- NaBe$_{2}$F$_{5}$ (C2, #5): r2SCAN, of the electrons alone, at long wavelengths birefringence δ 0.010, n 1.322
- Ca$_{3}$Mg$_{3}$Te$_{2}$O$_{12}$ (R3, #146): r2SCAN, for one domain at 0 K abs(d$_{33}$) 13.2 pC/N
- NbS2Cl2 (C2/m): r2SCAN+rVV10 effective hole mass m$_{h}$* along the direction of largest mass 11.18 m_e, VB1–VB2 splitting at the VBM 1.14 eV, smallest splitting between the lowest and next conduction bands near the conduction band minimum 0.44 eV, minimum energy spacing between the highest and second-highest valence bands near the band edge 0.89 eV, average in-plane m$_{e}$* 1.79 m_e
- LaCoGe$_{3}$ (I4mm, #107): r2SCAN lowest principal value of ρ$_{e}$-ph at 300 K from the r2SCAN functional 23.74 μΩ·cm, resistivity ratio of the least conductive to the most conductive direction at the r2SCAN level 1.18, ρ$_{ph}$(77 K) from Ziman's formula with r2SCAN 3.99 μΩ·cm, temperature coefficient of the phonon-limited resistivity at 300 K in r2SCAN 0.36 % per K, Drude scattering time τ at 300 K 15.3 fs, plasma energy ħω_p (r2SCAN) 3.49 eV
- RbAgF$_{6}$ (R$\bar{3}$, #148): r2SCAN highest Γ-point phonon frequency without LO–TO splitting 627 cm^-1, ν (strongest Raman line) 546 cm^-1, Raman scattering efficiency of the strongest peak above 50 cm⁻¹ 799.9 10⁻⁹ per cm and steradian, total Raman efficiency S$_{tot}$ for shifts above 50 cm⁻¹ without LO lines 1753.9 10⁻⁹ per cm and steradian, contribution of the strongest Raman mode to the total peak area above 50 cm⁻¹ (without longitudinal optical modes) 46 %
- LiLaSn (F-43m): r2SCAN calculated E$_{gap}$ 0.00 eV
- NaHgPO4 (Cmcm): r2SCAN total (electronic + ionic) dielectric constant 9.6
- MgHf (P4/nmm, #129): phonons alone in PBEsol, at 300 K electron MFP at 300 K 13.2 nm